Computed values

Calculations on TaNbN2 in P2/m, monoclinic with DFT (PBEsol) yield a near-Fermi-level density of states (DOS, window half-width ≈ 0.4 eV) of 0.419 states/eV per atom. Calculations on CsAgGe2Cl6 in P4/mmm, tetragonal with DFT (PBE) yield a calculated electronic band gap of 0.00 eV. Calculations on Ta3SbO10 in Amm2, orthorhombic with DFT-LDA (remark: doubtful: it includes the strain energy of another functional's geometry) yield a formation enthalpy of -2.60 eV atom⁻¹. With DFT (PBE), we obtain for Sr2HfTiO6 in Pmm2, orthorhombic (remark: doubtful: it includes the strain energy of another functional's geometry) a formation enthalpy of -3.27 eV atom⁻¹.